Computed values

1. Al2AsSb [R3m], -0.8% biaxial strain in the (0001) plane: r2SCAN effective mass of electrons 0.12 mₑ
2. WMoO₆ [Fm3̄m]: PBE (remark: doubtful: the gap is so narrow that the bands may be inverted) effective mass of electrons 0.22 mₑ
3. K3NaS2O8 [P-3m1], at 10 GPa: PBEsol effective mass of electrons 0.52 mₑ
4. 8H-zinc sulfide [P6₃mc]: BLYP+D3 effective mass of electrons 0.17 mₑ; vs experimental value: ZnS (hexagonal (C6v)): electron mass = 0.28 m_e (single crystal)
5. YSc₂In₂N₅ [Imm2]: WC (remark: doubtful) effective mass of electrons 0.84 mₑ
6. BaSrZr₂O₆ [P4/mmm], +6.75% shear strain between [100] and [001]: LDA effective mass of electrons 0.47 mₑ
7. W3MoO12 [Amm2]: PBE+U (remark: doubtful) effective mass of electrons 0.25 mₑ
8. SnSi₄Ge₅ [I4̄], +0.5% uniaxial strain along [001]: PBEsol effective mass of electrons 0.26 mₑ
9. lithium orthoantimonate [Pmn2₁]: TPSS effective mass of electrons 0.53 mₑ
10. MoSeTe [P6̄m2]: PBE+D3(BJ) (remark: doubtful) effective mass of electrons 0.48 mₑ
11. TiMoN2O2 [C2/m], -1% biaxial strain in the (010) plane: PBEsol (remark: doubtful) effective mass of electrons 1.02 mₑ
12. Ba₃Al₂TiO₈ [Cm]: PBE (remark: doubtful) effective mass of electrons 3.81 mₑ
13. Al2ScN3 [P3m1], +3% uniaxial strain along [1-100]: AM05 effective mass of electrons 0.80 mₑ
14. Al₄Se₃S [P3m1], -3% biaxial strain in the (0001) plane: r2SCAN (remark: doubtful) effective mass of electrons 0.61 mₑ
15. In₃Ga₂Al₂P₇ [R3m], +2.4% biaxial strain in the (10-10) plane: PBE effective mass of electrons 0.11 mₑ
16. Y₂Sc₃GaN₆ [Cm]: SCAN effective mass of electrons 0.31 mₑ
17. Ca₄PSbO [I4mm], +0.8% biaxial strain in the (001) plane: PBE+D3(BJ) effective mass of electrons 0.23 mₑ
18. RbK₅Cl₆ [C2/m], +0.75% biaxial strain in the (100) plane: PBEsol effective mass of electrons 0.43 mₑ
19. MgZnPI [P3m1]: PBEsol effective mass of electrons 0.19 mₑ
20. ScGaN₂ [R3̄m]: r2SCAN+rVV10 effective mass of electrons 0.52 mₑ
21. tungsten ditelluride, two-dimensional crystal, -1.5% biaxial strain in its plane: PBE+SOC (remark: doubtful) effective mass of electrons 0.40 mₑ
22. Na₄SSe [P4/mmm], -2% biaxial strain in the (001) plane: AM05 effective mass of electrons 0.27 mₑ
23. AlSc3O6 [R3], +3% uniaxial strain along [0001]: PBE (remark: doubtful) effective mass of electrons 2.44 mₑ
24. indium monoselenide, two-dimensional crystal, +4% uniaxial strain along a shortest lattice vector: PBEsol effective mass of electrons 0.33 mₑ
25. tungsten disulfide, two-dimensional crystal, +1% biaxial strain in its plane: GFN1-xTB (tight binding) effective mass of electrons 0.37 mₑ
26. LaLuO3 [R-3c]: PBEsol (remark: doubtful) effective mass of electrons 0.62 mₑ
27. In2ScAlO6 [P-6m2]: AM05 effective mass of electrons 0.27 mₑ
28. MgCdZnO₃ [P3m1]: PBEsol effective mass of electrons 0.20 mₑ
29. NaYbSe₂ [R3̄m]: r2SCAN effective mass of electrons 0.48 mₑ
30. Hf₄Se₇Te [Cm]: LAK (remark: doubtful) effective mass of electrons 0.41 mₑ
31. WMoSe2Te2 [P-6m2], -1.2% biaxial strain in the (0001) plane: rev-vdW-DF2 effective mass of electrons 0.74 mₑ
32. germanium monoxide [Pnma]: optB88-vdW (remark: doubtful) effective mass of electrons 0.42 mₑ